Computed values

| compound | space group | case | functional | remark | result |
|---|---|---|---|---|---|
| dissociative electron capture by gaseous CHF$_{2}$CHF to give CHF$_{2}$CF + H⁻ | - | parent molecule: 1,2,2-trifluoroethyl radical | PBE0-D3(BJ)//ωB97X-D3(BJ) | not checked against measurements | thermodynamic threshold (T = 0 K) 3.68 eV |
| metallic rhodium (Rh) | Fm$\bar{3}$m, cubic | free-standing 0.56 nm diameter [111] nanowire, 12 atoms per repeat | r²SCAN | this method missed its lab check on elements' work functions; magnetic here, unlike the bulk, perhaps spuriously | electron work function 4.28 eV |
| aqueous cleavage of the Si-H bond of Si-H on the dimer of a nine-atom cage cut from Si(100) and capped with H (a cluster model of silicon) by water | - | 3 further explicit waters, in pure water, associative path | PBE0-D3(BJ)/SMD//B3LYP-D4 | this method missed its lab check | Δ‡G at 25 °C (greatest increase from the reactants or any preceding local minimum) 124.2 kJ/mol; log10 of the Eyring rate constant per bond (s⁻¹) in pure water at 25 °C -9.0 |
| ZnO:I (P63mc, [I] = 1.2×10²¹ cm⁻³, 2.78% of O sites) | - | periodic array of neutral dopants, at the undoped r2SCAN lattice, no spin-orbit coupling | r²SCAN | the same calculation in HSE06 missed its lab check | calculated ΔE$_{g}$ (undoped host, same electron density, jellium background) -0.025 eV; shift of the absorption edge to higher energy in the dopant-free host with the same number of extra electrons in jellium 1.335 eV; optical effective mass for the same electron doping modelled by a uniform neutralising background instead of dopants 0.469 m_0; unscreened plasma frequency of the undoped host with the same number of electrons in a jellium background 1.86 eV |
| hydrogenated a-SiCN containing 39 atom % H (Si$_{36}$N$_{22}$C$_{28}$H$_{54}$ supercell) | - | reaction Si-C + HF → Si-F + H-C of one molecule with one Si-C bond, at one 1.85 Å bond picked as typical, with the attacked Si bonded to 1 H, 1 N and 2 C, and the leaving C to 1 H and 3 Si at angles of 106°, 110° and 116° to the bond | r²SCAN on r²SCAN+rVV10 geometries | not checked against measurements; the glass is a bond-switching model | pre-reaction complex (PRC) formation energy from the free gas molecule and the empty glass host -0.57 eV |
| neutral complex [Ge(C$_{4}$H$_{4}$O$_{6}$)(OH)$_{2}$(H$_{2}$O)] in water | - | trigonal bipyramidal, singlet, ligand bound by 1 alcohol O and 1 carboxyl O, protonated at alcohol O and carboxyl O; ligand, in any protonation state: L-tartrate | B3LYP-D4/C-PCM with no outer waters | - | bond length from Ge to the ligand's alcohol O 1.805 Å; length of the bond between Ge and the carboxyl O of the ligand 1.903 Å; Ge–O$_{OH}$ distance 1.776 Å; r(Ge–O$_{water}$) 2.085 Å |
| Ti-O bond breaking by F⁻(aq) in TiO$_{2}$ modeled as a Ti(OH)$_{2}$F-OTi(OH)$_{3}$ cluster | - | 3 further explicit waters, etchant at 1 mol/L, a path on which the metal first binds the new group | PBE0-D3(BJ)/SMD//B3LYP-D4 | this method missed its lab check; includes the metal's uptake of water; the metal may hold too few waters; forms with a further bridge, which can be much lower, were left out | G(product complex) − G(separated reactants) at 25 °C -3.5 kJ/mol |
| β-gallia | - | silicon substitutional on gallium (Si$_\text{Ga}$), charge +1, on the Ga site with 4 O at 1.84 to 1.87 Å, atom: O with 1 Si at 1.65 Å and 2 Ga at 1.89 to 2.07 Å, 1.7 Å from the defect | PBEsol ΔSCF on r²SCAN geometries | such values missed their lab check | oxygen 1s core-electron binding energy minus its value at the same site in the defect-free lattice 1.06 eV; O 1s BE shift referenced to the mean over O sites in the pristine host 1.17 eV |
| tetragonal (P42/nmc) ZrO2 with Sn on 6.25% of the cation sites and uncompensated vacancies on 3.12% of the O sites | - | stress-free, one quasi-random Zr30Sn2O62 cell | r²SCAN+rVV10 | not checked against measurements | smallest of the three pseudocubic lattice parameters 5.088 Å; intermediate pseudocubic lattice parameter 5.089 Å; longest pseudocubic lattice parameter 5.209 Å |
| Cl-for-O substitution in amorphous Ga-Zn oxide with 2 Ga to every 1 Zn | - | at an O site originally bonded to Ga at 1.85 Å, Ga at 2.03 Å, Zn at 2.12 Å, Zn at 2.15 Å, Fermi level at the conduction band minimum, against ½Cl2 and ½O2 | r²SCAN | a learned potential made the glass; not checked against measurements; one site in one model | E$_{f}$ (q = +1) 1.61 eV |
| gas-phase dissociative electron attachment e⁻ + S(OH)(OEt) → S(OEt) + OH⁻ | - | - | B2GP-PLYP-D3(BJ)//ωB97X-D3(BJ) | not checked against measurements | thermodynamic threshold (T = 0 K) 1.27 eV |
| AlIr | Pm$\bar{3}$m, cubic | free-standing 0.42 nm thick (110) film, 2 atomic layers, 300 K, current along [1-10] | PBEsol on rescaled r²SCAN geometries | not checked against measurements | width-normalised Sharvin conductance G$_{Sh}$/W 7.49 G₀/nm; specific ballistic conductance G$_{b}$/A 1.37 ×10¹⁵ S/m²; bulk-normalized ballistic conductance per area 4.28; fraction of bulk conductivity at the same constant scattering time 3.19 |